## AlTi₅ (P-62m)
r²SCAN results
spectral reflectance R(λ) at 450 nm: 57 %
spectral reflectance R(λ) at 550 nm: 56 %
spectral reflectance R(λ) at 633 nm: 59 %
spectral reflectance R(λ) at 650 nm: 59 %

## Al₅CrHf (P4/mmm)
r²SCAN results
spectral reflectance R(λ) at 450 nm: 48 %
spectral reflectance R(λ) at 550 nm: 48 %
spectral reflectance R(λ) at 633 nm: 49 %
spectral reflectance R(λ) at 650 nm: 49 %

## Eu2Ge (Pnma)
r²SCAN results
spectral reflectance R(λ) at 450 nm: 46 %
spectral reflectance R(λ) at 550 nm: 46 %
spectral reflectance R(λ) at 633 nm: 43 %
spectral reflectance R(λ) at 650 nm: 43 %

## SnVTa (I4mm)
r²SCAN results
spectral reflectance R(λ) at 450 nm: 51 %
spectral reflectance R(λ) at 550 nm: 53 %
spectral reflectance R(λ) at 633 nm: 54 %
spectral reflectance R(λ) at 650 nm: 55 %